Computed values

a-InGaZnO₄ (low density, 5.24 g/cc), Zn atom (bonded to 5 O; 3.69 Å from the defect) at an O vacancy holding one H (charge -1; as H on metal; the missing O was bonded to 2 In and 1 Zn; nearest metals In at 1.5 Å, In at 1.8 Å, Zn at 2.1 Å, Ga at 3.3 Å and Zn at 3.5 Å) by r2SCAN meta-GGA (remark: such values missed their lab check; a learned potential made the glass; it may ionize in a larger cell; metals trap two of the electrons, and in HSE06 such forms are almost never as stable as charge +1) → ⁶⁷Zn NQCC (C_Q) -27.3 MHz, quadrupole asymmetry parameter η 0.33
amorphous In-Zn mixed oxide with a molar In-to-Zn ratio of 2:1, Zn atom (bonded to 5 O; to 4 O without the defect; 3.02 Å from the defect) at interstitial H (charge +1; as a hydroxyl; nearest metals Zn at 2.4 Å, In at 2.6 Å, In at 2.7 Å, In at 2.7 Å and Zn at 3.0 Å) by LAK on r2SCAN geometries (remark: such values missed their lab check; a learned potential made the glass; includes a lasting rearrangement of the glass) → ⁶⁷Zn NQCC (C_Q) -30.6 MHz
amorphous In-Zn mixed oxide with a molar In-to-Zn ratio of 1:2, Zn atom (bonded to 4 O; 2.55 Å from the defect) at interstitial H (charge -1; as a hydroxyl; nearest metals Zn at 2.3 Å, In at 2.4 Å, Zn at 2.5 Å, Zn at 2.6 Å and In at 3.1 Å) by LAK on r2SCAN geometries (remark: such values missed their lab check; a learned potential made the glass; it may ionize in a larger cell; metals trap two of the electrons, and in HSE06 such forms are almost never as stable as charge +1; includes a lasting rearrangement of the glass) → ⁶⁷Zn NQCC (C_Q) 24.4 MHz
amorphous In-Ga-Zn-O (In:Ga:Zn = 1:1:4), Zn atom (bonded to 4 O and 1 H; to 4 O without the defect; 2.22 Å from the defect) at interstitial H (charge -1; as H on metal; nearest metals Zn at 1.8 Å, Ga at 1.8 Å, Zn at 2.2 Å, Zn at 2.5 Å and Zn at 2.7 Å) by HSE06 on r2SCAN geometries (remark: such values missed their lab check; a learned potential made the glass; usually not the lowest form at this charge) → ⁶⁷Zn NQCC (C_Q) -11.2 MHz
amorphous Ga-Zn oxide (Ga:Zn = 1:5), Zn atom (bonded to 4 O; 3.83 Å from the defect) at an O vacancy with one H 2.3 Å away (charge -1; as H on metal; the missing O was bonded to 1 Ga and 3 Zn; the metals nearest to the vacant site are Zn at 1.3 Å, Ga at 1.5 Å, Zn at 2.0 Å, Zn at 2.4 Å and Zn at 3.5 Å) by r2SCAN meta-GGA (remark: such values missed their lab check; a learned potential made the glass; metals trap two of the electrons, and in HSE06 such forms are almost never as stable as charge +1) → ⁶⁷Zn NQCC (C_Q) 26.1 MHz, quadrupole asymmetry parameter η 0.29
amorphous In-Zn mixed oxide with a molar In-to-Zn ratio of 1:3, Zn atom (bonded to 4 O; to 5 O without the defect; 2.65 Å from the defect) at an O vacancy with one H 3.9 Å away (charge -1; as H on metal; the missing O was bonded to 1 In and 3 Zn; the metals nearest to the vacant site are Zn at 1.5 Å, Zn at 1.7 Å, Zn at 1.8 Å, Zn at 2.6 Å and Zn at 2.9 Å) by HSE06 on r2SCAN geometries (remark: such values missed their lab check; a learned potential made the glass; metals trap two of the electrons, and in HSE06 such forms are almost never as stable as charge +1) → ⁶⁷Zn NQCC (C_Q) 19.9 MHz
amorphous In-Ga-Zn-O (In:Ga:Zn = 1:3:2), Zn atom (bonded to 4 O at 1.91 to 2.12 Å), non-defective cell, melt-quench realization 6 by LAK on r2SCAN geometries (remark: such values missed their lab check; a learned potential made the glass) → ⁶⁷Zn NQCC (C_Q) 23.2 MHz
amorphous In-Ga-Zn oxide (In:Ga:Zn = 1:3:6), Zn atom (with a share of the trapped electrons; neighbours O at 1.93 and 1.98 Å; nearest metal Zn at 2.47 Å; 1.63 Å from the defect) at an O vacancy with one H 4.2 Å away (charge -1; as H on metal; the missing O was bonded to 1 Ga and 3 Zn; the metals nearest to the vacant site are Zn at 1.4 Å, Zn at 1.4 Å, Zn at 1.6 Å, Zn at 3.4 Å and Zn at 3.4 Å) by r2SCAN meta-GGA (remark: such values missed their lab check; a learned potential made the glass; metals trap two of the electrons, and in HSE06 such forms are almost never as stable as charge +1) → ⁶⁷Zn NQCC (C_Q) 44.8 MHz, quadrupole asymmetry parameter η 0.34
amorphous Ga-Zn oxide (Ga:Zn = 5:1), Zn atom (bonded to 4 O at 1.91 to 2.11 Å), defect-free, quenched sample 7 by LAK on r2SCAN geometries (remark: such values missed their lab check; a learned potential made the glass) → ⁶⁷Zn NQCC (C_Q) -25.9 MHz
amorphous In-Zn mixed oxide with a molar In-to-Zn ratio of 1:1, Zn atom (with a share of the trapped electrons; neighbours O at 1.91, 2.00 and 2.09 Å; nearest metal In at 2.51 Å; 3.61 Å from the defect) at interstitial H (charge -1; as a hydroxyl; nearest metals Zn at 2.5 Å, In at 2.6 Å, In at 2.8 Å, Zn at 2.8 Å and In at 3.5 Å) by HSE06 on r2SCAN geometries (remark: such values missed their lab check; a learned potential made the glass; it may ionize in a larger cell; metals trap two of the electrons, and in HSE06 such forms are almost never as stable as charge +1; includes a lasting rearrangement of the glass) → ⁶⁷Zn NQCC (C_Q) -22.8 MHz, quadrupole asymmetry parameter η 0.48
amorphous In-Ga-Zn oxide (In:Ga:Zn = 10:1:1), Zn atom (bonded to 5 O at 1.91 to 2.30 Å), defect-free, quenched sample 5 by LAK on r2SCAN geometries (remark: such values missed their lab check; a learned potential made the glass) → ⁶⁷Zn NQCC (C_Q) -27.0 MHz
amorphous In-Ga-Zn-O (In:Ga:Zn = 3:1:1), Zn atom (bonded to 4 O at 1.96 to 2.16 Å), non-defective cell, melt-quench realization 7 by r2SCAN with semicore states (remark: such values missed their lab check; a learned potential made the glass) → ⁶⁷Zn NQCC (C_Q) 15.5 MHz
amorphous In-Zn mixed oxide with a molar In-to-Zn ratio of 1:5, Zn atom (bonded to 4 O; 3.16 Å from the defect) at interstitial H (charge +1; as a hydroxyl; nearest metals Zn at 2.2 Å, Zn at 2.4 Å, Zn at 2.4 Å, Zn at 2.7 Å and In at 2.7 Å) by LAK on r2SCAN geometries (remark: such values missed their lab check; a learned potential made the glass; includes a lasting rearrangement of the glass) → ⁶⁷Zn NQCC (C_Q) 35.1 MHz
amorphous In-Ga-Zn oxide (In:Ga:Zn = 3:2:1), Zn atom (bonded to 4 O at 1.88 to 2.01 Å), defect-free, quenched sample 3 by LAK on r2SCAN geometries (remark: such values missed their lab check; a learned potential made the glass) → ⁶⁷Zn NQCC (C_Q) -23.4 MHz
amorphous In-Ga-Zn-O (In:Ga:Zn = 2:1:3), Zn atom (bonded to 4 O; 2.85 Å from the defect) at an O vacancy holding two H (charge 0; as two H on metals; the missing O was bonded to 4 In; nearest metals In at 2.2 Å, In at 2.3 Å, In at 2.4 Å, In at 2.8 Å and Zn at 3.0 Å) by HSE06 on r2SCAN geometries (remark: such values missed their lab check; a learned potential made the glass) → ⁶⁷Zn NQCC (C_Q) 12.9 MHz
amorphous Ga-Zn mixed oxide with a molar Ga-to-Zn ratio of 1:2, Zn atom (bonded to 4 O; 2.89 Å from the defect) at an O vacancy with one H 3.8 Å away (charge -1; as H on metal; the missing O was bonded to 2 Ga and 1 Zn; the metals nearest to the vacant site are Zn at 1.7 Å, Ga at 1.8 Å, Zn at 2.1 Å, Zn at 2.4 Å and Zn at 2.8 Å) by HSE06 on r2SCAN geometries (remark: such values missed their lab check; a learned potential made the glass; metals trap two of the electrons, and in HSE06 such forms are almost never as stable as charge +1) → ⁶⁷Zn NQCC (C_Q) 25.1 MHz
amorphous In-Ga-Zn-O (In:Ga:Zn = 1:2:1), Zn atom (neighbours O at 1.82, 1.88 and 1.94 Å; nearest metal Ga at 2.72 Å; 3.38 Å from the defect) at an O vacancy (charge +2; the missing O was bonded to 1 In, 1 Ga and 2 Zn; nearest metals Ga at 2.5 Å, In at 2.6 Å, Zn at 2.6 Å, Zn at 3.4 Å and Ga at 3.5 Å) by HSE06 on r2SCAN geometries (remark: such values missed their lab check; a learned potential made the glass) → ⁶⁷Zn NQCC (C_Q) 52.0 MHz, quadrupole asymmetry parameter η 0.73
amorphous In-Ga-Zn-O (In:Ga:Zn = 5:1:3), Zn atom (bonded to 4 O; 2.65 Å from the defect) at interstitial H (charge -1; as a hydroxyl; nearest metals Zn at 2.6 Å, In at 2.6 Å, Ga at 2.6 Å, Zn at 2.6 Å and Ga at 2.7 Å) by LAK on r2SCAN geometries (remark: such values missed their lab check; a learned potential made the glass; it may ionize in a larger cell; metals trap two of the electrons, and in HSE06 such forms are almost never as stable as charge +1; includes a lasting rearrangement of the glass) → ⁶⁷Zn NQCC (C_Q) 24.7 MHz
amorphous Ga-Zn oxide (Ga:Zn = 1:1), Zn atom (bonded to 4 O; 3.61 Å from the defect) at an O vacancy (charge 0; the missing O was bonded to 3 Ga; nearest metals Ga at 1.5 Å, Ga at 1.9 Å, Ga at 2.1 Å, Zn at 3.2 Å and Zn at 3.6 Å) by HSE06 on r2SCAN geometries (remark: such values missed their lab check; a learned potential made the glass; includes a lasting rearrangement of the glass; the sign means little, as η is near 1) → ⁶⁷Zn NQCC (C_Q) -10.0 MHz
amorphous In-Ga-Zn-O (In:Ga:Zn = 5:1:6), Zn atom (with a share of the trapped electrons; neighbours O at 1.94, 1.95 and 2.03 Å; nearest metal In at 2.50 Å; 3.86 Å from the defect) at an O vacancy holding one H (charge -1; as H on metal; the missing O was bonded to 3 In and 1 Zn; nearest metals Zn at 1.7 Å, In at 1.9 Å, In at 2.7 Å, Zn at 3.1 Å and In at 3.2 Å) by HSE06 on r2SCAN geometries (remark: such values missed their lab check; a learned potential made the glass; metals trap two of the electrons, and in HSE06 such forms are almost never as stable as charge +1) → ⁶⁷Zn NQCC (C_Q) 10.6 MHz, quadrupole asymmetry parameter η 0.87
amorphous In-Ga-Zn-O (In:Ga:Zn = 1:1:2), Zn atom (bonded to 4 O; 1.97 Å from the defect) at an O vacancy (charge 0; the missing O was bonded to 1 In and 2 Zn; nearest metals Zn at 1.9 Å, Zn at 2.0 Å, Ga at 2.7 Å, In at 2.7 Å and Zn at 3.5 Å) by r2SCAN meta-GGA (remark: such values missed their lab check; a learned potential made the glass) → ⁶⁷Zn NQCC (C_Q) 20.8 MHz, quadrupole asymmetry parameter η 0.87
amorphous In-Ga-Zn-O (In:Ga:Zn = 2:3:1), Zn atom (bonded to 4 O; 2.87 Å from the defect) at an O vacancy (charge 0; the missing O was bonded to 2 In and 1 Ga; nearest metals Ga at 1.5 Å, In at 2.4 Å, In at 2.5 Å, Zn at 2.9 Å and Ga at 2.9 Å) by r2SCAN meta-GGA (remark: such values missed their lab check; a learned potential made the glass) → ⁶⁷Zn NQCC (C_Q) 17.1 MHz, quadrupole asymmetry parameter η 0.43
amorphous In-Zn mixed oxide with a molar In-to-Zn ratio of 5:1, Zn atom (bonded to 4 O at 1.89 to 2.12 Å), non-defective cell, melt-quench realization 5 by LAK on r2SCAN geometries (remark: such values missed their lab check; a learned potential made the glass; the sign means little, as η is near 1) → ⁶⁷Zn NQCC (C_Q) -15.4 MHz
amorphous In-Ga-Zn-O (In:Ga:Zn = 4:2:3), Zn atom (bonded to 3 O; to 4 O without the defect; 1.94 Å from the defect) at an O vacancy holding one H (charge -1; as H on metal; the missing O was bonded to 1 In, 1 Ga and 2 Zn; nearest metals Ga at 1.7 Å, Zn at 1.9 Å, Zn at 1.9 Å, In at 2.6 Å and Ga at 3.2 Å) by LAK on r2SCAN geometries (remark: such values missed their lab check; a learned potential made the glass; metals trap two of the electrons, and in HSE06 such forms are almost never as stable as charge +1) → ⁶⁷Zn NQCC (C_Q) 27.8 MHz